Relaxed structures from a DFT study of these cases, among others:
- a parallel bilayer of CdI2-type ZnBr2 on HfSe2 in AbC AbC stacking; sites lettered from the bottom, anions in capitals, strained to a common lattice
- a parallel bilayer of CdI2-type ZnBr2 on HfSe2 in AbC BcA stacking; sites lettered from the bottom, anions in capitals, strained to a common lattice
- a parallel bilayer of CdI2-type ZnBr2 on HfSe2 midway between AbC AbC and AbC BcA stacking; sites lettered from the bottom, anions in capitals, strained to a common lattice
- a parallel bilayer of CdI2-type ZnBr2 on HfSe2 in AbC CaB stacking; sites lettered from the bottom, anions in capitals, strained to a common lattice
- a parallel bilayer of CdI2-type ZnBr2 on HfSe2 sliding from AbC AbC to AbC BcA stacking; sites lettered from the bottom, anions in capitals, strained to a common lattice
- a parallel bilayer of CdI2-type ZnBr2 on HfSe2 with its upper layer shifted 1/6 of the cell's long diagonal from AbC CaB stacking; sites lettered from the bottom, anions in capitals, strained to a common lattice
- a parallel bilayer of CdI2-type ZnBr2 on HfSe2 with its upper layer shifted 5/12 of the cell's long diagonal from AbC CaB stacking; sites lettered from the bottom, anions in capitals, strained to a common lattice
- a parallel bilayer of CdI2-type ZnBr2 on HfSe2 with its upper layer shifted 7/12 of the cell's long diagonal from AbC CaB stacking; sites lettered from the bottom, anions in capitals, strained to a common lattice

They can include metastable forms, forms that only their symmetry keeps from distorting, and reference structures, such as a clean host or a free molecule. Many lattices were held, and may come from another functional.

A free-standing sheet (2 Br, 1 Hf, 2 Se and 1 Zn atoms), relaxed in r2SCAN+rVV10:
6
Lattice="3.2379 -1.8694 0 3.2379 1.8694 0 0 0 24" pbc="T T F"
Se 0 0 7.056
Hf 2.159 0 8.618
Se 4.317 0 10.181
Br 4.317 0 13.994
Zn 0 0 15.47
Br 2.159 0 16.945

A free-standing sheet (2 Br, 1 Hf, 2 Se and 1 Zn atoms), relaxed in r2SCAN+rVV10 with the layers' lateral shift held:
6
Lattice="3.2379 -1.8694 0 3.2379 1.8694 0 0 0 24" pbc="T T F"
Se 0.001 0 7.185
Hf 2.161 0 8.748
Se 4.313 0 10.31
Br 5.419 0 13.865
Zn 1.067 0 15.341
Br 3.228 0 16.815

A free-standing sheet (2 Br, 1 Hf, 2 Se and 1 Zn atoms), relaxed in r2SCAN+rVV10:
6
Lattice="3.2379 -1.8694 0 3.2379 1.8694 0 0 0 24" pbc="T T F"
Se 0 0 7.354
Hf 2.159 0 8.917
Se 4.317 0 10.479
Br 0 0 13.697
Zn 2.159 0 15.171
Br 4.317 0 16.645

A free-standing sheet (2 Br, 1 Hf, 2 Se and 1 Zn atoms), relaxed in r2SCAN+rVV10 with the layers' lateral shift held:
6
Lattice="3.2379 -1.8694 0 3.2379 1.8694 0 0 0 24" pbc="T T F"
Se -0.001 0 7.325
Hf 2.157 0 8.888
Se 4.319 0 10.45
Br 0.525 0 13.726
Zn 2.708 0 15.2
Br 4.862 0 16.675

A free-standing sheet (2 Br, 1 Hf, 2 Se and 1 Zn atoms), relaxed in r2SCAN+rVV10 with the layers' lateral shift held:
6
Lattice="3.2379 -1.8694 0 3.2379 1.8694 0 0 0 24" pbc="T T F"
Se 0 0 7.291
Hf 2.158 0 8.854
Se 4.318 0 10.416
Br 1.072 0 13.76
Zn 3.242 0 15.234
Br 5.4 0 16.709

A free-standing sheet (2 Br, 1 Hf, 2 Se and 1 Zn atoms), relaxed in r2SCAN+rVV10 with the layers' lateral shift held:
6
Lattice="3.2379 -1.8694 0 3.2379 1.8694 0 0 0 24" pbc="T T F"
Se 0.001 0 7.298
Hf 2.159 0 8.86
Se 4.316 0 10.423
Br 1.621 0 13.753
Zn 3.777 0 15.227
Br 5.935 0 16.702

A free-standing sheet (2 Br, 1 Hf, 2 Se and 1 Zn atoms), relaxed in r2SCAN+rVV10:
6
Lattice="3.2379 -1.8694 0 3.2379 1.8694 0 0 0 24" pbc="T T F"
Se 0 0 7.32
Hf 2.159 0 8.883
Se 4.317 0 10.446
Br 2.159 0 13.73
Zn 4.317 0 15.205
Br 0 0 16.679

A free-standing sheet (2 Br, 1 Hf, 2 Se and 1 Zn atoms), relaxed in r2SCAN+rVV10 with the layers' lateral shift held:
6
Lattice="3.2379 -1.8694 0 3.2379 1.8694 0 0 0 24" pbc="T T F"
Se 6.475 0 7.176
Hf 2.156 0 8.739
Se 4.321 0 10.302
Br 3.218 0 13.873
Zn 5.408 0 15.349
Br 1.087 0 16.824

A free-standing sheet (2 Br and 1 Zn atoms), relaxed in rev-vdW-DF2:
3
Lattice="3.2654 -1.8722 0 3.2654 1.8722 0 0 0 17" pbc="T T F"
Br 6.527 0 7.012
Zn 2.177 0 8.5
Br 4.358 0 9.988

A free-standing sheet (2 Br and 1 Zn atoms), relaxed in rev-vdW-DF2:
3
Lattice="3.2373 -1.869 0 3.2373 1.869 0 0 0 17" pbc="T T F"
Br 0 0 7.004
Zn 2.158 0 8.5
Br 4.316 0 9.996

A free-standing sheet (2 Br, 1 Hf, 2 Se and 1 Zn atoms), relaxed in rev-vdW-DF2:
6
Lattice="3.2373 -1.869 0 3.2373 1.869 0 0 0 24" pbc="T T F"
Se 0 0 7.054
Hf 2.158 0 8.634
Se 4.316 0 10.214
Br 4.316 0 13.954
Zn 0 0 15.451
Br 2.158 0 16.947

A free-standing sheet (2 Br, 1 Hf, 2 Se and 1 Zn atoms), relaxed in rev-vdW-DF2 with the layers' lateral shift held:
6
Lattice="3.2373 -1.869 0 3.2373 1.869 0 0 0 24" pbc="T T F"
Se 0.001 0 7.175
Hf 2.161 0 8.756
Se 4.312 0 10.335
Br 5.419 0 13.832
Zn 1.072 0 15.33
Br 3.221 0 16.825

A free-standing sheet (2 Br, 1 Hf, 2 Se and 1 Zn atoms), relaxed in rev-vdW-DF2:
6
Lattice="3.2373 -1.869 0 3.2373 1.869 0 0 0 24" pbc="T T F"
Se 0 0 7.352
Hf 2.158 0 8.933
Se 4.316 0 10.513
Br 0 0 13.656
Zn 2.158 0 15.152
Br 4.316 0 16.647

A free-standing sheet (2 Br, 1 Hf, 2 Se and 1 Zn atoms), relaxed in rev-vdW-DF2 with the layers' lateral shift held:
6
Lattice="3.2373 -1.869 0 3.2373 1.869 0 0 0 24" pbc="T T F"
Se 0 0 7.316
Hf 2.157 0 8.896
Se 4.318 0 10.477
Br 0.524 0 13.692
Zn 2.703 0 15.189
Br 4.866 0 16.684

A free-standing sheet (2 Br, 1 Hf, 2 Se and 1 Zn atoms), relaxed in rev-vdW-DF2 with the layers' lateral shift held:
6
Lattice="3.2373 -1.869 0 3.2373 1.869 0 0 0 24" pbc="T T F"
Se 0 0 7.284
Hf 2.157 0 8.864
Se 4.317 0 10.445
Br 1.07 0 13.724
Zn 3.24 0 15.221
Br 5.401 0 16.716

A free-standing sheet (2 Br, 1 Hf, 2 Se and 1 Zn atoms), relaxed in rev-vdW-DF2 with the layers' lateral shift held:
6
Lattice="3.2373 -1.869 0 3.2373 1.869 0 0 0 24" pbc="T T F"
Se 0 0 7.291
Hf 2.158 0 8.871
Se 4.316 0 10.452
Br 1.619 0 13.717
Zn 3.777 0 15.214
Br 5.935 0 16.709

A free-standing sheet (2 Br, 1 Hf, 2 Se and 1 Zn atoms), relaxed in rev-vdW-DF2:
6
Lattice="3.2373 -1.869 0 3.2373 1.869 0 0 0 24" pbc="T T F"
Se 0 0 7.306
Hf 2.158 0 8.886
Se 4.316 0 10.467
Br 2.158 0 13.702
Zn 4.316 0 15.199
Br 0 0 16.694

A free-standing sheet (2 Br, 1 Hf, 2 Se and 1 Zn atoms), relaxed in rev-vdW-DF2 with the layers' lateral shift held:
6
Lattice="3.2373 -1.869 0 3.2373 1.869 0 0 0 24" pbc="T T F"
Se 6.473 0 7.168
Hf 2.156 0 8.748
Se 4.32 0 10.328
Br 3.22 0 13.84
Zn 5.401 0 15.337
Br 1.091 0 16.833

A free-standing sheet (2 Br and 1 Zn atoms), relaxed in optB86b-vdW:
3
Lattice="3.2567 -1.8672 0 3.2567 1.8672 0 0 0 17" pbc="T T F"
Br 6.51 0 7.011
Zn 2.171 0 8.5
Br 4.346 0 9.989

A free-standing sheet (1 Hf and 2 Se atoms), relaxed in optB86b-vdW:
3
Lattice="3.231 -1.8654 0 3.231 1.8654 0 0 0 18" pbc="T T F"
Se 0 0 7.417
Hf 2.154 0 9
Se 4.308 0 10.583

A free-standing sheet (2 Br and 1 Zn atoms), relaxed in optB86b-vdW:
3
Lattice="3.231 -1.8654 0 3.231 1.8654 0 0 0 17" pbc="T T F"
Br 0 0 7.005
Zn 2.154 0 8.5
Br 4.308 0 9.995

A free-standing sheet (2 Br, 1 Hf, 2 Se and 1 Zn atoms), relaxed in optB86b-vdW:
6
Lattice="3.231 -1.8654 0 3.231 1.8654 0 0 0 24" pbc="T T F"
Se 0 0 7.055
Hf 2.154 0 8.638
Se 4.308 0 10.221
Br 4.308 0 13.953
Zn 0 0 15.45
Br 2.154 0 16.946

A free-standing sheet (2 Br, 1 Hf, 2 Se and 1 Zn atoms), relaxed in optB86b-vdW with the layers' lateral shift held:
6
Lattice="3.231 -1.8654 0 3.231 1.8654 0 0 0 24" pbc="T T F"
Se 0.001 0 7.176
Hf 2.157 0 8.759
Se 4.304 0 10.341
Br 5.409 0 13.832
Zn 1.07 0 15.33
Br 3.214 0 16.826

A free-standing sheet (2 Br, 1 Hf, 2 Se and 1 Zn atoms), relaxed in optB86b-vdW:
6
Lattice="3.231 -1.8654 0 3.231 1.8654 0 0 0 24" pbc="T T F"
Se 0 0 7.347
Hf 2.154 0 8.93
Se 4.308 0 10.514
Br 0 0 13.662
Zn 2.154 0 15.158
Br 4.308 0 16.653

A free-standing sheet (2 Br, 1 Hf, 2 Se and 1 Zn atoms), relaxed in optB86b-vdW with the layers' lateral shift held:
6
Lattice="3.231 -1.8654 0 3.231 1.8654 0 0 0 24" pbc="T T F"
Se 0 0 7.313
Hf 2.152 0 8.896
Se 4.31 0 10.479
Br 0.524 0 13.696
Zn 2.697 0 15.193
Br 4.856 0 16.688

A free-standing sheet (2 Br, 1 Hf, 2 Se and 1 Zn atoms), relaxed in optB86b-vdW with the layers' lateral shift held:
6
Lattice="3.231 -1.8654 0 3.231 1.8654 0 0 0 24" pbc="T T F"
Se 0 0 7.281
Hf 2.153 0 8.864
Se 4.309 0 10.447
Br 1.07 0 13.728
Zn 3.233 0 15.224
Br 5.39 0 16.72

A free-standing sheet (2 Br, 1 Hf, 2 Se and 1 Zn atoms), relaxed in optB86b-vdW with the layers' lateral shift held:
6
Lattice="3.231 -1.8654 0 3.231 1.8654 0 0 0 24" pbc="T T F"
Se 0.001 0 7.287
Hf 2.154 0 8.869
Se 4.307 0 10.453
Br 1.616 0 13.722
Zn 3.769 0 15.219
Br 5.923 0 16.714

A free-standing sheet (2 Br, 1 Hf, 2 Se and 1 Zn atoms), relaxed in optB86b-vdW:
6
Lattice="3.231 -1.8654 0 3.231 1.8654 0 0 0 24" pbc="T T F"
Se 0 0 7.305
Hf 2.154 0 8.887
Se 4.308 0 10.472
Br 2.154 0 13.703
Zn 4.308 0 15.201
Br 0 0 16.696

A free-standing sheet (2 Br, 1 Hf, 2 Se and 1 Zn atoms), relaxed in optB86b-vdW with the layers' lateral shift held:
6
Lattice="3.231 -1.8654 0 3.231 1.8654 0 0 0 24" pbc="T T F"
Se 6.461 0 7.166
Hf 2.152 0 8.749
Se 4.311 0 10.332
Br 3.214 0 13.842
Zn 5.39 0 15.34
Br 1.089 0 16.835

A free-standing sheet (1 Hf and 2 Se atoms), relaxed in LDA:
3
Lattice="3.1747 -1.8329 0 3.1747 1.8329 0 0 0 18" pbc="T T F"
Se 0 0 7.43
Hf 2.116 0 9
Se 4.233 0 10.57

A free-standing sheet (2 Br and 1 Zn atoms), relaxed in LDA:
3
Lattice="3.1747 -1.8329 0 3.1747 1.8329 0 0 0 17" pbc="T T F"
Br 0 0 7.042
Zn 2.116 0 8.5
Br 4.233 0 9.958

A free-standing sheet (2 Br, 1 Hf, 2 Se and 1 Zn atoms), relaxed in LDA:
6
Lattice="3.1747 -1.8329 0 3.1747 1.8329 0 0 0 24" pbc="T T F"
Se 0 0 7.142
Hf 2.116 0 8.712
Se 4.233 0 10.282
Br 4.233 0 13.94
Zn 0 0 15.401
Br 2.116 0 16.859

A free-standing sheet (2 Br, 1 Hf, 2 Se and 1 Zn atoms), relaxed in LDA with the layers' lateral shift held:
6
Lattice="3.1747 -1.8329 0 3.1747 1.8329 0 0 0 24" pbc="T T F"
Se 0 0 7.271
Hf 2.119 0 8.841
Se 4.23 0 10.411
Br 5.307 0 13.811
Zn 1.053 0 15.272
Br 3.163 0 16.73

A free-standing sheet (2 Br, 1 Hf, 2 Se and 1 Zn atoms), relaxed in LDA:
6
Lattice="3.1747 -1.8329 0 3.1747 1.8329 0 0 0 24" pbc="T T F"
Se 0 0 7.464
Hf 2.116 0 9.034
Se 4.233 0 10.606
Br 0 0 13.618
Zn 2.116 0 15.078
Br 4.233 0 16.536

A free-standing sheet (2 Br, 1 Hf, 2 Se and 1 Zn atoms), relaxed in LDA with the layers' lateral shift held:
6
Lattice="3.1747 -1.8329 0 3.1747 1.8329 0 0 0 24" pbc="T T F"
Se 0 0 7.426
Hf 2.115 0 8.996
Se 4.235 0 10.567
Br 0.515 0 13.655
Zn 2.65 0 15.117
Br 4.771 0 16.574

A free-standing sheet (2 Br, 1 Hf, 2 Se and 1 Zn atoms), relaxed in LDA with the layers' lateral shift held:
6
Lattice="3.1747 -1.8329 0 3.1747 1.8329 0 0 0 24" pbc="T T F"
Se 0 0 7.387
Hf 2.116 0 8.957
Se 4.234 0 10.528
Br 1.051 0 13.694
Zn 3.177 0 15.155
Br 5.296 0 16.613

A free-standing sheet (2 Br, 1 Hf, 2 Se and 1 Zn atoms), relaxed in LDA with the layers' lateral shift held:
6
Lattice="3.1747 -1.8329 0 3.1747 1.8329 0 0 0 24" pbc="T T F"
Se 0 0 7.39
Hf 2.116 0 8.959
Se 4.233 0 10.532
Br 1.587 0 13.691
Zn 3.704 0 15.153
Br 5.82 0 16.61

A free-standing sheet (2 Br, 1 Hf, 2 Se and 1 Zn atoms), relaxed in LDA:
6
Lattice="3.1747 -1.8329 0 3.1747 1.8329 0 0 0 24" pbc="T T F"
Se 0 0 7.411
Hf 2.116 0 8.979
Se 4.233 0 10.552
Br 2.116 0 13.671
Zn 4.233 0 15.132
Br 0 0 16.59

A free-standing sheet (2 Br, 1 Hf, 2 Se and 1 Zn atoms), relaxed in LDA with the layers' lateral shift held:
6
Lattice="3.1747 -1.8329 0 3.1747 1.8329 0 0 0 24" pbc="T T F"
Se 6.349 0 7.258
Hf 2.115 0 8.828
Se 4.235 0 10.398
Br 3.164 0 13.823
Zn 5.295 0 15.284
Br 1.066 0 16.742

A free-standing sheet (2 Br, 1 Hf, 2 Se and 1 Zn atoms), relaxed in r2SCAN+rVV10 with the layers' lateral shift held:
6
Lattice="3.2379 -1.8694 0 3.2379 1.8694 0 0 0 24" pbc="T T F"
Se 3.238 1.868 7.239
Hf 2.158 -0.002 8.802
Se 4.318 0.003 10.365
Br 1.073 0.455 13.811
Zn 3.241 0.471 15.286
Br 5.399 0.477 16.761
